Relaxed structures from a DFT study of interstitial Pd at the Frank partial of interstitial type in Si (Fd-3m)

They can include metastable forms and reference structures, such as a clean host or a free molecule. Learned potentials proposed many of the starting structures, and made any amorphous part.

The defect in the dipole's cell (PdSi624), relaxed in r2SCAN:
625
Lattice="20.0514 -20.3168 -0.0005 20.2121 20.3168 -0.0013 0 0 15.3992" pbc="T T T"
Si 25.355 -12.421 0.01
Si 25.368 -10.083 0.039
Si 18.652 -9.761 0.016
Si 14.126 -9.148 0.01
Si 20.899 -9.024 0.029
Si 14.141 -6.758 0.044
Si 29.928 -6.673 0.047
Si 29.947 -4.314 0.03
Si 25.579 6.815 0.048
Si 18.805 9.019 0.033
Si 25.586 9.207 0.006
Si 21.052 9.771 0.017
Si 14.328 10.043 0.043
Si 14.335 12.387 0.006
Si 27.655 -9.569 0.074
Si 27.648 -7.197 0.074
Si 20.92 -6.675 0.061
Si 23.196 -6.003 0.071
Si 16.377 -5.894 0.061
Si 23.233 -3.628 0.099
Si 16.392 -3.515 0.106
Si 25.516 -2.947 0.111
Si 11.807 -2.802 0.118
Si 18.67 -2.741 0.106
Si 21.072 2.746 0.119
Si 27.926 2.809 0.123
Si 23.361 3.523 0.12
Si 16.475 3.597 0.126
Si 23.354 5.911 0.066
Si 16.512 5.974 0.087
Si 9.786 6.54 0.117
Si 18.791 6.665 0.07
Si 12.053 7.117 0.099
Si 12.048 9.493 0.071
Si 25.474 -0.522 0.193
Si 18.723 -0.369 0.168
Si 20.995 0.371 0.156
Si 14.185 2.887 0.154
Si 9.764 4.147 0.168
Si 27.702 0.231 0.329
Si 14.195 0.47 0.266
Si 11.927 -0.294 0.422
Si 31.329 1.396 1.445
Si 8.283 -1.33 1.471
Si 5.994 -1.13 1.602
Si 33.612 1.157 1.63
Si 33.636 -1.105 1.745
Si 5.939 1.129 1.659
Si 3.826 1.95 1.749
Si 19.693 -19.148 1.781
Si 6.377 -4.748 1.848
Si 8.5 -3.621 1.845
Si 35.759 -1.936 1.776
Si 37.751 1.977 1.78
Si 22.111 16.014 1.844
Si 22.042 18.355 1.753
Si 19.887 19.158 1.785
Si 24.114 -16.07 1.874
Si 17.549 -15.997 1.86
Si 19.746 -15.215 1.868
Si 26.443 -13.27 1.936
Si 13.098 -13.172 1.881
Si 19.745 -12.886 1.904
Si 15.279 -12.213 1.897
Si 21.979 -12.171 1.918
Si 15.283 -9.857 1.931
Si 10.819 -9.538 1.901
Si 17.51 -9.014 1.945
Si 10.86 -7.165 1.892
Si 33.313 -4.743 1.879
Si 35.602 -4.246 1.864
Si 28.872 -3.453 1.949
Si 31.216 3.7 1.881
Si 6.361 4.725 1.897
Si 33.329 4.818 1.857
Si 28.864 7.261 1.907
Si 22.205 9.033 1.945
Si 28.893 9.635 1.899
Si 24.429 9.903 1.931
Si 17.698 12.156 1.918
Si 24.429 12.261 1.892
Si 19.931 12.886 1.899
Si 13.244 13.244 1.926
Si 26.61 13.246 1.874
Si 19.918 15.219 1.861
Si 28.744 -10.475 2.006
Si 21.995 -9.842 1.952
Si 24.268 -9.238 1.966
Si 31.003 -7.551 1.988
Si 24.276 -6.887 1.99
Si 17.525 -6.654 1.981
Si 26.552 -6.309 2.004
Si 12.987 -6.013 1.973
Si 19.786 -5.891 1.991
Si 26.572 -3.931 2.01
Si 12.977 -3.581 2.034
Si 19.818 -3.527 2.026
Si 22.104 -2.81 2.032
Si 15.242 -2.731 2.042
Si 19.914 3.526 2.038
Si 26.8 3.643 2.029
Si 19.937 5.891 1.999
Si 26.746 6.08 1.969
Si 13.121 6.192 2.031
Si 22.2 6.669 1.985
Si 15.4 6.818 2.009
Si 8.698 7.468 2.026
Si 15.415 9.183 1.974
Si 17.688 9.818 1.955
Si 10.963 10.399 1.998
Si 28.724 -1.111 2.058
Si 22.126 -0.427 2.084
Si 24.39 0.315 2.1
Si 17.596 0.42 2.11
Si 24.535 2.73 2.055
Si 17.622 2.796 2.055
Si 10.802 3.146 2.128
Si 13.085 3.787 2.07
Si 15.325 -0.339 2.168
Si 10.881 0.712 2.424
Si 30.572 -0.108 3.004
Si 8.821 -0.065 3.333
Si 5.012 -1.917 3.549
Si 32.361 -1.571 3.637
Si 7.144 1.595 3.576
Si 34.534 1.954 3.6
Si 20.731 -18.347 3.696
Si 2.854 -1.157 3.659
Si 36.748 -1.137 3.708
Si 2.82 1.154 3.673
Si 36.705 1.177 3.689
Si 18.85 18.362 3.712
Si 20.823 -16.008 3.787
Si 23.042 -15.277 3.802
Si 16.457 -15.224 3.789
Si 23.073 -12.966 3.841
Si 16.427 -12.901 3.824
Si 18.64 -12.107 3.833
Si 11.985 -10.155 3.83
Si 7.574 -7.673 3.804
Si 9.711 -6.517 3.809
Si 5.17 -4.203 3.763
Si 9.727 -4.13 3.793
Si 32.202 -3.89 3.784
Si 7.448 3.875 3.819
Si 34.494 4.252 3.791
Si 30.069 6.731 3.832
Si 32.19 7.821 3.816
Si 27.747 10.282 3.828
Si 21.048 12.115 3.826
Si 23.258 12.931 3.812
Si 16.601 12.965 3.839
Si 16.616 15.283 3.8
Si 23.214 15.251 3.771
Si 18.832 16.016 3.78
Si 25.355 -12.42 3.862
Si 25.367 -10.083 3.892
Si 18.644 -9.769 3.869
Si 27.654 -9.569 3.929
Si 14.145 -9.123 3.862
Si 20.89 -9.038 3.882
Si 27.646 -7.199 3.932
Si 14.151 -6.741 3.896
Si 20.907 -6.692 3.914
Si 29.915 -6.639 3.923
Si 23.181 -6.039 3.924
Si 16.387 -5.884 3.913
Si 29.903 -4.269 3.939
Si 23.206 -3.676 3.95
Si 30.128 4.403 3.855
Si 23.36 5.91 3.911
Si 16.511 5.975 3.937
Si 18.791 6.666 3.919
Si 25.589 6.803 3.898
Si 18.806 9.019 3.882
Si 25.593 9.198 3.857
Si 12.044 9.5 3.929
Si 21.053 9.772 3.866
Si 14.324 10.05 3.895
Si 14.326 12.396 3.86
Si 16.401 -3.507 3.959
Si 25.486 -3.043 3.964
Si 11.807 -2.803 3.97
Si 18.682 -2.736 3.962
Si 25.42 -0.628 4.032
Si 18.747 -0.365 4.028
Si 21.033 0.373 4.023
Si 21.079 2.746 3.964
Si 14.183 2.888 4.006
Si 28.113 3.176 3.97
Si 23.365 3.524 3.958
Si 16.473 3.599 3.977
Si 9.764 4.15 4.018
Si 9.785 6.543 3.968
Si 12.051 7.122 3.952
Si 27.731 -0.666 4.111
Si 14.19 0.471 4.121
Si 11.924 -0.294 4.274
Si 29.264 1.159 4.486
Si 8.284 -1.331 5.322
Si 5.995 -1.131 5.45
Si 5.939 1.128 5.506
Si 33.458 1.18 5.471
Si 19.706 -19.147 5.612
Si 35.676 -1.906 5.619
Si 33.526 -1.076 5.591
Si 3.826 1.951 5.596
Si 37.768 1.98 5.599
Si 22.052 18.352 5.59
Si 19.901 19.159 5.613
Si 24.116 -16.069 5.724
Si 17.553 -15.995 5.705
Si 19.749 -15.209 5.716
Si 10.861 -7.162 5.747
Si 6.378 -4.749 5.696
Si 33.291 -4.723 5.728
Si 35.579 -4.224 5.712
Si 8.5 -3.621 5.695
Si 6.362 4.727 5.747
Si 33.374 4.886 5.749
Si 24.43 12.261 5.74
Si 19.932 12.887 5.746
Si 26.611 13.245 5.723
Si 19.917 15.219 5.705
Si 22.112 16.012 5.689
Si 26.444 -13.268 5.787
Si 13.115 -13.12 5.753
Si 19.751 -12.879 5.754
Si 15.295 -12.187 5.76
Si 21.986 -12.161 5.769
Si 15.293 -9.836 5.788
Si 22.007 -9.829 5.804
Si 10.82 -9.535 5.758
Si 24.282 -9.216 5.821
Si 17.52 -9.001 5.801
Si 24.304 -6.86 5.846
Si 17.535 -6.642 5.836
Si 12.988 -6.012 5.825
Si 19.797 -5.88 5.846
Si 28.905 -3.182 5.848
Si 31.188 1.592 5.789
Si 19.939 5.891 5.845
Si 26.747 6.091 5.839
Si 22.202 6.668 5.83
Si 28.862 7.277 5.77
Si 22.207 9.033 5.792
Si 15.415 9.184 5.822
Si 28.891 9.646 5.761
Si 17.688 9.818 5.802
Si 24.43 9.904 5.778
Si 17.698 12.155 5.762
Si 13.234 13.26 5.78
Si 28.744 -10.47 5.861
Si 30.993 -7.53 5.854
Si 26.585 -6.267 5.862
Si 26.649 -3.88 5.875
Si 12.977 -3.58 5.885
Si 19.838 -3.515 5.881
Si 22.132 -2.799 5.888
Si 15.243 -2.73 5.892
Si 22.208 -0.417 5.946
Si 24.561 2.74 5.867
Si 17.625 2.796 5.903
Si 19.918 3.526 5.883
Si 26.814 3.661 5.905
Si 13.083 3.789 5.921
Si 31.234 3.893 5.854
Si 13.12 6.193 5.882
Si 15.4 6.82 5.858
Si 8.699 7.472 5.879
Si 10.959 10.413 5.857
Si 15.326 -0.338 6.017
Si 24.511 0.328 5.985
Si 17.6 0.421 5.958
Si 10.801 3.147 5.978
Pd 28.857 -0.765 6.135
Si 10.877 0.713 6.275
Si 8.818 -0.065 7.185
Si 5.01 -1.917 7.397
Si 7.14 1.594 7.426
Si 34.57 1.957 7.387
Si 20.73 -18.346 7.537
Si 2.85 -1.157 7.503
Si 36.77 -1.135 7.515
Si 30.682 0.125 7.522
Si 2.818 1.154 7.518
Si 36.734 1.181 7.501
Si 18.866 18.361 7.531
Si 20.826 -16.005 7.634
Si 16.485 -15.217 7.646
Si 5.17 -4.204 7.611
Si 9.726 -4.128 7.644
Si 32.396 -1.557 7.563
Si 16.616 15.282 7.634
Si 23.214 15.25 7.619
Si 18.833 16.016 7.622
Si 23.045 -15.273 7.651
Si 23.079 -12.961 7.69
Si 16.444 -12.893 7.678
Si 25.36 -12.411 7.713
Si 18.655 -12.093 7.686
Si 11.967 -10.18 7.69
Si 25.376 -10.071 7.744
Si 18.662 -9.751 7.721
Si 14.132 -9.134 7.717
Si 20.911 -9.009 7.733
Si 7.571 -7.666 7.658
Si 14.146 -6.748 7.748
Si 9.71 -6.513 7.662
Si 32.215 -3.872 7.662
Si 7.449 3.874 7.669
Si 34.532 4.25 7.653
Si 29.988 6.691 7.723
Si 32.144 7.784 7.682
Si 18.807 9.019 7.728
Si 25.588 9.212 7.712
Si 21.054 9.772 7.713
Si 14.324 10.051 7.742
Si 27.743 10.293 7.687
Si 21.049 12.114 7.673
Si 14.327 12.397 7.703
Si 23.259 12.929 7.66
Si 16.603 12.964 7.679
Si 27.663 -9.551 7.783
Si 27.658 -7.174 7.788
Si 20.943 -6.656 7.765
Si 29.916 -6.58 7.787
Si 23.226 -5.975 7.773
Si 16.384 -5.887 7.764
Si 29.906 -4.181 7.776
Si 23.294 -3.594 7.801
Si 16.401 -3.509 7.809
Si 25.6 -2.912 7.798
Si 11.806 -2.802 7.82
Si 18.683 -2.736 7.809
Si 21.089 2.747 7.803
Si 23.379 3.522 7.787
Si 16.474 3.599 7.824
Si 29.975 4.339 7.752
Si 23.36 5.911 7.755
Si 16.512 5.975 7.785
Si 9.786 6.543 7.819
Si 18.792 6.666 7.766
Si 25.581 6.823 7.753
Si 12.051 7.123 7.803
Si 12.045 9.503 7.779
Si 25.792 -0.49 7.859
Si 18.754 -0.365 7.868
Si 21.044 0.372 7.854
Si 14.184 2.887 7.853
Si 27.986 2.917 7.865
Si 9.764 4.15 7.869
Si 14.188 0.47 7.968
Si 11.922 -0.294 8.124
Si 28.149 0.408 8.132
Si 8.278 -1.329 9.173
Si 5.989 -1.131 9.3
Si 33.692 1.169 9.346
Si 33.706 -1.094 9.42
Si 5.934 1.128 9.355
Si 31.418 1.417 9.35
Si 3.82 1.951 9.444
Si 37.769 1.983 9.437
Si 22.046 18.354 9.434
Si 19.706 -19.147 9.453
Si 6.375 -4.745 9.548
Si 8.498 -3.619 9.546
Si 35.809 -1.944 9.458
Si 19.919 15.218 9.55
Si 22.112 16.014 9.535
Si 19.892 19.159 9.453
Si 24.116 -16.069 9.572
Si 17.569 -15.991 9.56
Si 19.763 -15.204 9.568
Si 26.447 -13.266 9.636
Si 13.1 -13.169 9.597
Si 19.762 -12.872 9.605
Si 15.282 -12.208 9.606
Si 21.996 -12.149 9.618
Si 15.288 -9.852 9.636
Si 10.815 -9.532 9.613
Si 17.517 -9.006 9.648
Si 10.859 -7.161 9.6
Si 33.313 -4.735 9.582
Si 35.606 -4.247 9.564
Si 31.211 3.725 9.611
Si 6.362 4.728 9.596
Si 33.332 4.825 9.582
Si 28.831 7.3 9.644
Si 22.205 9.032 9.641
Si 28.882 9.663 9.625
Si 17.69 9.817 9.649
Si 24.426 9.908 9.632
Si 17.7 12.156 9.606
Si 24.427 12.264 9.593
Si 19.933 12.885 9.593
Si 26.607 13.249 9.577
Si 13.246 13.253 9.629
Si 28.748 -10.466 9.71
Si 22.021 -9.814 9.653
Si 24.297 -9.192 9.669
Si 31 -7.517 9.696
Si 24.324 -6.828 9.696
Si 17.536 -6.645 9.682
Si 26.605 -6.216 9.712
Si 12.986 -6.011 9.676
Si 19.802 -5.876 9.691
Si 26.653 -3.805 9.737
Si 12.976 -3.58 9.735
Si 19.845 -3.512 9.724
Si 22.142 -2.788 9.725
Si 15.242 -2.73 9.74
Si 24.527 2.748 9.726
Si 17.627 2.796 9.748
Si 19.921 3.525 9.725
Si 19.938 5.89 9.693
Si 26.733 6.094 9.688
Si 13.123 6.188 9.727
Si 22.201 6.666 9.677
Si 15.401 6.818 9.706
Si 8.701 7.474 9.728
Si 15.417 9.183 9.668
Si 10.962 10.421 9.704
Si 28.924 -3.143 9.762
Si 22.234 -0.411 9.757
Si 24.549 0.34 9.765
Si 17.599 0.421 9.797
Si 10.802 3.145 9.827
Si 26.761 3.658 9.752
Si 13.085 3.785 9.769
Si 15.326 -0.338 9.862
Si 10.875 0.712 10.125
Si 28.856 -0.688 10.176
Si 8.813 -0.063 11.035
Si 30.872 0.089 11.147
Si 5.001 -1.914 11.247
Si 7.133 1.594 11.277
Si 34.661 1.959 11.291
Si 20.724 -18.346 11.387
Si 32.539 -1.576 11.356
Si 2.84 -1.157 11.354
Si 36.811 -1.14 11.384
Si 2.812 1.154 11.367
Si 36.804 1.174 11.374
Si 18.897 18.355 11.394
Si 20.832 -16.006 11.486
Si 23.05 -15.272 11.501
Si 16.48 -15.215 11.489
Si 23.083 -12.959 11.539
Si 16.444 -12.894 11.524
Si 18.655 -12.094 11.533
Si 11.964 -10.202 11.533
Si 7.565 -7.66 11.514
Si 9.707 -6.512 11.514
Si 5.166 -4.2 11.462
Si 9.724 -4.127 11.495
Si 32.249 -3.872 11.509
Si 7.447 3.873 11.518
Si 29.975 4.219 11.542
Si 34.526 4.25 11.491
Si 29.994 6.607 11.536
Si 32.134 7.753 11.52
Si 27.733 10.299 11.545
Si 21.047 12.114 11.523
Si 23.255 12.934 11.511
Si 16.612 12.954 11.532
Si 16.632 15.269 11.49
Si 23.211 15.254 11.469
Si 18.846 16.011 11.474
Si 25.363 -12.407 11.561
Si 25.38 -10.065 11.591
Si 18.66 -9.754 11.568
Si 27.666 -9.544 11.628
Si 14.127 -9.146 11.562
Si 20.909 -9.012 11.58
Si 27.663 -7.162 11.632
Si 14.144 -6.756 11.595
Si 20.935 -6.661 11.613
Si 29.925 -6.578 11.63
Si 23.215 -5.979 11.623
Si 16.381 -5.891 11.61
Si 23.351 3.523 11.646
Si 23.35 5.911 11.609
Si 16.513 5.974 11.634
Si 18.792 6.665 11.615
Si 25.572 6.812 11.608
Si 12.053 7.114 11.646
Si 18.806 9.019 11.578
Si 25.583 9.207 11.565
Si 12.05 9.489 11.617
Si 21.053 9.77 11.563
Si 14.328 10.044 11.591
Si 14.336 12.39 11.553
Si 29.939 -4.175 11.652
Si 23.263 -3.602 11.653
Si 16.399 -3.512 11.654
Si 25.55 -2.898 11.667
Si 11.805 -2.802 11.669
Si 18.682 -2.737 11.651
Si 18.754 -0.366 11.702
Si 21.044 0.372 11.678
Si 21.072 2.747 11.656
Si 14.187 2.887 11.703
Si 27.918 2.852 11.684
Si 16.478 3.598 11.672
Si 9.763 4.147 11.717
Si 9.786 6.539 11.666
Si 25.551 -0.47 11.781
Si 14.189 0.47 11.815
Si 11.922 -0.294 11.972
Si 27.791 0.32 11.981
Si 8.273 -1.328 13.023
Si 31.394 1.389 13.064
Si 5.982 -1.13 13.152
Si 5.927 1.129 13.208
Si 33.675 1.161 13.19
Si 19.726 -19.149 13.32
Si 35.824 -1.946 13.319
Si 33.722 -1.102 13.287
Si 3.811 1.949 13.298
Si 37.795 1.982 13.315
Si 22.051 18.353 13.296
Si 19.9 19.157 13.322
Si 24.114 -16.072 13.424
Si 17.567 -15.992 13.405
Si 19.76 -15.206 13.415
Si 13.093 -13.182 13.437
Si 10.859 -7.169 13.445
Si 6.371 -4.74 13.4
Si 33.328 -4.743 13.431
Si 35.618 -4.25 13.414
Si 8.496 -3.617 13.396
Si 31.205 3.686 13.43
Si 6.361 4.724 13.446
Si 33.322 4.81 13.419
Si 24.424 12.267 13.442
Si 19.934 12.884 13.446
Si 26.602 13.256 13.428
Si 19.922 15.216 13.406
Si 22.114 16.013 13.391
Si 26.444 -13.271 13.484
Si 19.76 -12.875 13.452
Si 15.276 -12.216 13.45
Si 21.994 -12.154 13.466
Si 15.282 -9.86 13.482
Si 22.015 -9.82 13.501
Si 10.815 -9.545 13.455
Si 24.291 -9.202 13.517
Si 17.511 -9.014 13.495
Si 31.013 -7.557 13.52
Si 24.312 -6.839 13.543
Si 17.526 -6.653 13.53
Si 12.986 -6.017 13.522
Si 19.788 -5.887 13.539
Si 19.936 5.89 13.546
Si 26.734 6.064 13.533
Si 22.199 6.665 13.533
Si 28.845 7.25 13.466
Si 22.202 9.032 13.494
Si 15.418 9.18 13.52
Si 28.89 9.628 13.458
Si 17.691 9.814 13.502
Si 24.422 9.911 13.481
Si 10.967 10.393 13.538
Si 17.702 12.151 13.463
Si 13.253 13.244 13.477
Si 28.747 -10.473 13.553
Si 26.594 -6.234 13.558
Si 26.629 -3.826 13.578
Si 12.976 -3.583 13.582
Si 19.821 -3.524 13.574
Si 28.906 -3.185 13.61
Si 22.107 -2.8 13.578
Si 15.242 -2.732 13.587
Si 22.127 -0.421 13.631
Si 17.602 0.419 13.641
Si 24.493 2.741 13.587
Si 17.625 2.795 13.602
Si 19.918 3.524 13.583
Si 26.748 3.616 13.598
Si 13.086 3.785 13.618
Si 13.123 6.188 13.578
Si 15.402 6.816 13.556
Si 8.699 7.469 13.574
Si 15.328 -0.339 13.707
Si 24.38 0.339 13.659
Si 10.802 3.144 13.676
Si 28.817 -0.729 13.927
Si 10.879 0.711 13.974
Si 8.817 -0.063 14.882
Si 30.833 0.106 14.881
Si 5.002 -1.913 15.104
Si 7.137 1.595 15.124
Si 34.627 1.953 15.144
Si 32.481 -1.581 15.184
Si 2.841 -1.156 15.215
Si 2.812 1.154 15.23
Si 36.777 1.173 15.227
Si 20.722 -18.349 15.258
Si 20.823 -16.009 15.338
Si 16.477 -15.22 15.333
Si 5.166 -4.199 15.316
Si 9.726 -4.128 15.341
Si 32.238 -3.889 15.345
Si 36.794 -1.142 15.255
Si 34.524 4.248 15.331
Si 16.631 15.271 15.346
Si 23.211 15.253 15.324
Si 18.844 16.012 15.328
Si 18.885 18.356 15.259
Si 23.042 -15.278 15.351
Si 23.074 -12.967 15.389
Si 16.44 -12.898 15.369
Si 18.65 -12.1 15.38
Si 11.963 -10.204 15.378
Si 7.57 -7.669 15.353
Si 9.709 -6.513 15.357
Si 7.447 3.874 15.367
Si 29.984 4.196 15.375
Si 30.002 6.592 15.373
Si 32.135 7.751 15.361
Si 27.742 10.287 15.378
Si 21.046 12.114 15.377
Si 23.255 12.932 15.365
Si 16.61 12.955 15.386
